Formula & Symmetry & Theory & Remark & Magnetic moment [μ_B/atom] \\
\hline
Cr₂N₃Nb & P-6m2 & DFT (r2SCAN) & - & 0.00 \\
Li2ZrF6 & P-31m & DFT (r2SCAN) & - & 0.00 \\
SrRuCdH6 & F-43m & DFT (r2SCAN) & - & 0.00 \\
C₂HfMg₂ & P-3m1 & r²SCAN+rVV10 & - & 0.00 \\
B₄C₄PrTh & P4/m & DFT (r2SCAN) & 4f moments left out & 0.00 \\
Al₂IrMn & I4/mmm & DFT (r2SCAN) & - & 0.00 \\
NiP₈ & Cm & r²SCAN+rVV10 & - & 0.00 \\
Mg2AgZn3 & P63/mmc & DFT (r2SCAN) & - & 0.00 \\
Cs₃F₄Tl & Pm-3m & hybrid DFT (HSE06) & - & 0.00 \\
antifluorite sodium sulphide & Fm-3m & DFT (r2SCAN) & - & 0.00 \\
half-Heusler HfPtSn & - & DFT (r2SCAN) & - & 0.00 \\
Bi₃KNa₂ & P4/mmm & r²SCAN+rVV10 & - & 0.00 \\
Bi2CdTe3 & P-3m1 & DFT (r2SCAN) & - & 0.00 \\
AuBiSr₂ & Fm-3m & r²SCAN+rVV10 & - & 0.00 \\
GeIrSc & P-62m & r²SCAN+rVV10 & - & 0.00 \\
bismuth tungstate & Fmm2 & hybrid DFT (HSE06) & - & 0.00 \\
scheelite-type sodium pertechnetate & - & DFT (r2SCAN) & - & 0.00 \\
TiCuZn2 & P4/mmm & r²SCAN+rVV10 & - & 0.00 \\
dipotassium ditelluride & P6₃/mmc & DFT-PBE & - & 0.00 \\
RuRh2Be & P4/mmm & DFT (r2SCAN) & - & 0.00 \\
FO₆P₂Y & I2₁2₁2₁ & DFT (r2SCAN) & - & 0.00 \\
Pd3Bi2S2 & C2/m & DFT (r2SCAN) & - & 0.00 \\
Li2CdGe & F-43m & DFT (r2SCAN) & - & 0.00 \\
H₃Li₃Pd & P4/mmm & DFT (r2SCAN) & - & 0.00 \\